DFT results

crystal; symmetry; case; theory; theoretical band gap [eV]
Mo2TiSi2C5; P3m1; -; hybrid DFT (HSE06); 0.00
Hf4C3O; R-3m; same cell size and shape as Ti4C3O; r2SCAN+D3(BJ)-ATM; 0.00